Calculated properties

PBE0-D3(BJ)//ωB97X-D3(BJ) predicts that fragmentation of a free Hf(NH2) molecule into Hf⁺ + NH2⁻ by inelastic electron scattering (remark: not checked against measurements; an atom's spin-orbit lowering may be too small) has a thermodynamic energy threshold E_thr at 0 K of 10.40 eV.
B2GP-PLYP-D3(BJ)//ωB97X-D3(BJ) gives the polar dissociation of an isolated Fe(OH)2 molecule to Fe(OH)⁺ and OH⁻ by electron impact (remark: not checked against measurements) a thermodynamic energy threshold E_thr at 0 K of 10.42 eV.
r²SCAN-D4//ωB97X-D3(BJ) predicts that the gas-phase dissociative electron attachment e⁻ + SiMe3(CH2tBu) → SiMe3⁻ + CH2tBu (remark: not checked against measurements) has a thermodynamic energy threshold E_thr at 0 K of 2.72 eV.
PBE0-D3(BJ)//ωB97X-D3(BJ) gives the gas-phase dissociative electron attachment e⁻ + Se(SiMe3) → Se⁻ + SiMe3 (remark: not checked against measurements) a thermodynamic energy threshold E_thr at 0 K of 1.45 eV.